Ni solute at the (10-12)[1-210] symmetrical tilt grain boundary in hcp Ru, Ru substitutional site, 2.9 Å off the boundary plane, 1 solute/0.69 nm² | r2SCAN (remark: this method missed its lab check) | solute binding energy relative to a substitutional site in bulk Ru, negative if bound -0.09 eV